DFT results

## a-InZnO (In:Zn = 1:3), Zn atom (bonded to 4 O at 1.97 to 2.03 Å), defect-free, melt-quenched sample 1
LAK on r²SCAN geometries results
remark: such values missed their lab check; a learned potential made the glass; the sign means little, as η is near 1
zinc-67 quadrupolar coupling C_Q: 15.5 MHz